Calculated properties

* dried non-crystalline SiO₂ with strained, surface-exposed Si and an areal density of 1.4 free OH per nm², band of the O-H stretch of OH bonded to Si (2 modes per cell), cell area 1.5 nm²: r2SCAN+rVV10 (remark: not checked against measurements; one small patch, and a learned potential made the glass) infrared intensity (per cell, field normal to the surface) 5.1 km/mol
* H-terminated Si(100)-(2×1) (one H per dimer atom), band of the bend of SiH bonded to three Si (2 modes per cell) at the reacting site before the step Si-H* + BCl3 → Si-BCl2* + HCl, cell area 1.2 nm²: GGA-PBEsol (remark: not checked against measurements) infrared intensity (per cell, field normal to the surface) 0.2 km/mol
* AlN(0001), with OH on three in four of the top Al atoms and H2O on the rest, band of the Al-O stretch of OH bonded to Al (mixed with the motion of the slab's own bonds; 8 modes per cell), 1.0 nm² cell: GGA-PBEsol (remark: not checked against measurements; the slab has an unscreened polarization field; rough, from few k-points) infrared intensity (per cell, summed over both in-plane directions) 500 km/mol
* β-Si₃N₄(0001) with 6.0 NH₂/nm² and 6.0 NH/nm², band of the antisymmetric C-H stretch of CH3 bonded to Si (4 modes per cell) at the reacting site after the step N-H* + SiMe3Cl → N-SiMe2Cl* + CH4, cell area 1.5 nm²: GGA-PBEsol (remark: not checked against measurements; the product may have lower forms; rough, from few k-points) infrared intensity (per cell, summed over both in-plane directions) 13 km/mol
* (2×1)-reconstructed Ge(100) surface with each dimer capped by one OH and one H and all OH on the same side of the row, band of the torsion of OH bonded to Ge (the lower in wavenumber of 2 such; one mode per cell) at the reacting site after the step O-H* + SiMe3(NMe2) → O-SiMe3* + HNMe2, cell area 1.3 nm²: GGA-PBEsol (remark: not checked against measurements; the product may have lower forms) infrared intensity (per cell, field normal to the surface) 1.6 km/mol
* hydroxylated α-Al₂O₃(0001) with a bridging OH density of 15.3 nm⁻², band of the O-H stretch of OH bonded to two Al (the higher in wavenumber of 2 such; 3 modes per cell) at the reacting site before the step O-H* + SiMe2(NMe2)2 → O-SiMe2(NMe2)* + HNMe2, cell area 1.4 nm²: rev-vdW-DF2 (remark: not checked against measurements) infrared intensity (per cell, field normal to the surface) 30 km/mol